Computed values

Task: estimate the r2SCAN result for an O vacancy with added H near the interface of SiO2 on relaxed Si0.25Ge0.75(001) (0.0 Å into the amorphous SiO2 from interface 1) (remark: one site in one model; one charge is only metastable; the same calculation in HSE06 missed its lab check).
Answer: thermodynamic charge-state transition energy (0/-1) from the valence band top of Si₀.₂₅Ge₀.₇₅ -0.13 eV